Simulation summary

Ir(CO)$_{2}$(ads) → Ir(CO)(ads) + CO(ads) on Ir(100) was studied in rev-vdW-DF2 (remark: DFT didn't follow the whole path), where its Ir-C distance in the transition state (breaking bond) equals 2.16 Å, its magnitude of the transition state's imaginary frequency (rigid slab) equals 69 cm-1, its net Bader charge on the adsorbate in the transition state equals -0.17 e and its zero-point correction to the forward barrier equals -0.03 eV.